DFT results

## HNMe2 adsorbed on fluorinated rutile GeO2(110), with 5.6 terminal F and 5.6 bridging F per nm², molecularly adsorbed at 0.93 per nm²
r2SCAN+rVV10 results
remark: the gap nearly closes, so it's sensitive to the cell and method
ΔEc,nl on adsorption (nonlocal dispersion term): -0.23 eV

## HBr on an initially clean (100) surface of TaC, coverage 0.78 per nm², reacted: split into Br (on Ta) and H (on Ta), 1 Br-H bond opened
r2SCAN+rVV10 results
ΔEc,nl on adsorption (nonlocal dispersion term): -0.17 eV